DFT results

[r2SCAN+U] NiAsO4 (I41md), at 600 K: phonon frequency below which 50% of the heat is carried = 113 cm^-1, phonon frequency below which 90% of the heat is carried = 364 cm^-1
[r2SCAN meta-GGA] Cd2P3I (C2/c, monoclinic), at 600 K: phonon frequency below which 50% of the heat is carried = 30 cm^-1, phonon frequency below which 90% of the heat is carried = 144 cm^-1
[r2SCAN+rVV10] Sc2Te3 (scandium(III) telluride) (P21/m, monoclinic), at 300 K: phonon frequency below which 50% of the heat is carried = 36 cm^-1, phonon frequency below which 90% of the heat is carried = 86 cm^-1
[r2SCAN+rVV10] BaP (Pbca), at 600 K: phonon frequency below which 50% of the heat is carried = 37 cm^-1, phonon frequency below which 90% of the heat is carried = 75 cm^-1
[r2SCAN+rVV10] orthorhombic inverse perovskite Sr3SiO, at 600 K: phonon frequency below which 50% of the heat is carried = 65 cm^-1, phonon frequency below which 90% of the heat is carried = 161 cm^-1
[r2SCAN+U] SrCo2(PO4)2 (P-1), at 300 K: phonon frequency below which 50% of the heat is carried = 44 cm^-1, phonon frequency below which 90% of the heat is carried = 107 cm^-1
[r2SCAN+U] Mn3SnO8 (P63mc, hexagonal), at 300 K: phonon frequency below which 50% of the heat is carried = 74 cm^-1, phonon frequency below which 90% of the heat is carried = 175 cm^-1
[r2SCAN+rVV10] ZnSnAs2 (P-4m2), at 300 K: phonon frequency below which 50% of the heat is carried = 43 cm^-1, phonon frequency below which 90% of the heat is carried = 95 cm^-1
[r2SCAN+rVV10] β-lead(II) oxide (Pbcm, orthorhombic), at 300 K: phonon frequency below which 50% of the heat is carried = 34 cm^-1, phonon frequency below which 90% of the heat is carried = 258 cm^-1
[r2SCAN meta-GGA] Gd4GeO8 (Pnma), at 600 K: phonon frequency below which 50% of the heat is carried = 63 cm^-1, phonon frequency below which 90% of the heat is carried = 250 cm^-1
[r2SCAN+U] BaNi2(PO4)2 (R-3), at 300 K: phonon frequency below which 50% of the heat is carried = 67 cm^-1, phonon frequency below which 90% of the heat is carried = 215 cm^-1
[r2SCAN meta-GGA] ScSnF7 (P21/c, monoclinic), at 300 K: phonon frequency below which 50% of the heat is carried = 55 cm^-1, phonon frequency below which 90% of the heat is carried = 234 cm^-1
[r2SCAN meta-GGA] Na2PdH4 (I4/mmm, tetragonal), at 300 K: phonon frequency below which 50% of the heat is carried = 65 cm^-1, phonon frequency below which 90% of the heat is carried = 148 cm^-1
[r2SCAN+rVV10] BaCa2SbP (P4mm, tetragonal), at 600 K: phonon frequency below which 50% of the heat is carried = 39 cm^-1, phonon frequency below which 90% of the heat is carried = 241 cm^-1
[r2SCAN meta-GGA] LiNbO3-type zinc metatitanate, at 600 K: phonon frequency below which 50% of the heat is carried = 71 cm^-1, phonon frequency below which 90% of the heat is carried = 307 cm^-1
[r2SCAN meta-GGA] Sc2SiO5 (scandium oxyorthosilicate) (I41/amd, tetragonal), at 300 K: phonon frequency below which 50% of the heat is carried = 106 cm^-1, phonon frequency below which 90% of the heat is carried = 253 cm^-1
[r2SCAN meta-GGA] Ac2BiIrO8 (P-1), at 600 K: phonon frequency below which 50% of the heat is carried = 45 cm^-1, phonon frequency below which 90% of the heat is carried = 177 cm^-1
[r2SCAN+rVV10] 2H-MoSeS (P63mc), at 600 K: phonon frequency below which 50% of the heat is carried = 86 cm^-1, phonon frequency below which 90% of the heat is carried = 145 cm^-1
[r2SCAN meta-GGA] Ba6CeO8 (Fm-3m, cubic), at 300 K: phonon frequency below which 50% of the heat is carried = 50 cm^-1, phonon frequency below which 90% of the heat is carried = 309 cm^-1
[r2SCAN meta-GGA] AgGeSbO5 (C2/c, monoclinic), at 600 K: phonon frequency below which 50% of the heat is carried = 84 cm^-1, phonon frequency below which 90% of the heat is carried = 385 cm^-1
[r2SCAN meta-GGA] Ca2Pb (dicalcium plumbide) (Pnma, orthorhombic), at 600 K: phonon frequency below which 50% of the heat is carried = 28 cm^-1, phonon frequency below which 90% of the heat is carried = 104 cm^-1
[r2SCAN meta-GGA] SrCu3O4 (Cmmm, orthorhombic), at 300 K: phonon frequency below which 50% of the heat is carried = 72 cm^-1, phonon frequency below which 90% of the heat is carried = 247 cm^-1
[r2SCAN meta-GGA] ZrAuIn (F-43m, cubic), at 300 K: phonon frequency below which 50% of the heat is carried = 53 cm^-1, phonon frequency below which 90% of the heat is carried = 128 cm^-1
[r2SCAN meta-GGA] BaCuSi2P3 (P21/m, monoclinic), at 300 K: phonon frequency below which 50% of the heat is carried = 45 cm^-1, phonon frequency below which 90% of the heat is carried = 188 cm^-1